First-principles data

Bi₅O₁₀N in P2₁/c, Mg substitutional on Bi, site 4e at 0.3 0.56 0.41, in equilibrium with the phases into which the crystal would decompose by r²SCAN with HSE06 band edges (remark: further charges may be stable) -> E_form (E_F at midgap) 0.75 eV